We ran r2SCANh on Ra2TiPoO6 (P4mm) and found that its total magnetic moment per atom is 0.00 μ_B/atom.
When NH₄VCl₃ (C222₁, orthorhombic) is calculated with r2SCAN+rVV10, the total magnetic moment per atom is 0.00 μ_B/atom.
We ran PBE on perovskite RbYbF₃ and found that its total magnetic moment per atom is 0.02 μ_B/atom.
When HgGa2Te4 (C2/m) is calculated with r2SCAN+rVV10, the total magnetic moment per atom is 0.00 μ_B/atom.
When URh₂GaSi (P4/nmm, tetragonal) is calculated with r2SCAN, the total magnetic moment per atom is 0.00 μ_B/atom.
When potassium osmate (Amm2, orthorhombic) is calculated with r2SCAN, the total magnetic moment per atom is 0.00 μ_B/atom.
We ran r2SCAN on Mg₂Ru₅Sn₃ (P6₃/mmc, hexagonal) and found that its total magnetic moment per atom is 0.00 μ_B/atom.
When KAg₂VS₄ (Ama2, orthorhombic) is calculated with r2SCAN+rVV10, the total magnetic moment per atom is 0.00 μ_B/atom.
We ran r2SCAN on Ca2CrRuO6 (P21/m) and found that its total magnetic moment per atom is 0.00 μ_B/atom.
We ran r2SCAN+rVV10 on BaSnSiS₄ (P2₁, monoclinic) and found that its total magnetic moment per atom is 0.00 μ_B/atom.
We ran r2SCAN on MnU₂O₂Te₂ (P-4m2, tetragonal) and found that its total magnetic moment per atom is 0.00 μ_B/atom.
We ran PBE on Li₂SnS₃ (Cmc2₁, orthorhombic) and found that its total magnetic moment per atom is 0.00 μ_B/atom.
We ran r2SCAN+rVV10 on TlHg₃O₂F₃ (Pc, monoclinic) and found that its total magnetic moment per atom is 0.00 μ_B/atom.
When Mg₂TaN₃ (P3₁, trigonal) is calculated with r2SCAN, the total magnetic moment per atom is 0.00 μ_B/atom.
When GeBr3 (C2/m) is calculated with HSE06+D3, the total magnetic moment per atom is 0.00 μ_B/atom.
When LaAl (Cmcm, orthorhombic) is calculated with r2SCAN, the total magnetic moment per atom is 0.07 μ_B/atom.
When cadmium monofluoride (I4/mmm, tetragonal) is calculated with HSE06, the total magnetic moment per atom is 0.00 μ_B/atom.
We ran HSE06 on rocksalt silver bromide (Fm-3m, cubic) and found that its total magnetic moment per atom is 0.00 μ_B/atom.
We ran r2SCAN on LuPaO₄ (Pmmn, orthorhombic) and found that its total magnetic moment per atom is 0.00 μ_B/atom.
We ran PBE on MgSnF₄ (P6₃mc, hexagonal) and found that its total magnetic moment per atom is 0.00 μ_B/atom.
We ran r2SCAN on purple plague (I4/mcm, tetragonal) and found that its total magnetic moment per atom is 0.00 μ_B/atom.
When CdGa₄Sb₄Te (Imm2, orthorhombic) is calculated with r2SCAN+rVV10, the total magnetic moment per atom is 0.00 μ_B/atom.
When BeInAlS₄ (Pnma, orthorhombic) is calculated with r2SCAN, the total magnetic moment per atom is 0.00 μ_B/atom.
When LiMn₂CuAs₂ (P-4m2, tetragonal) is calculated with r2SCAN, the total magnetic moment per atom is 0.00 μ_B/atom.